Computed values

We ran DFT-LDA on a phosphorus atom occupying an arsenic lattice site in rhombohedral Tl3AsS3 (R3m) (doped at 1 in 4, biaxially strained by +1.6% in the (0001) plane) and found that its calculated widest band gap in the vicinity of the Fermi level is 0.678 eV and its calculated ε(lowest unoccupied) − ε(highest occupied) is 0.678 eV.
When a neutral Al vacancy (6-fold site) in MgGaAlO4 (Cm) (28-atom cell) is calculated with r2SCAN meta-GGA, the total spin moment per cell is 3 μ_B and the maximum spin magnetic moment on a single atom is 0.701 μ_B.
When a cadmium atom occupying a ruthenium lattice site in tetragonal RuSn2 (I4/mcm) (1 out of 8) is calculated with r2SCAN+SOC, the average DOS within approximately ±0.4 eV of the Fermi level is 0.474 states/eV per atom.
When N substituting for C (site 2 of 7) in Sn2Si6C7Ge (Cm) (1 in 14) is calculated with PET-MAD-S 1.6 (machine-learned potential) (remark: doubtful: the cell isn't fully relaxed), the energy of substitution is -0.83 eV.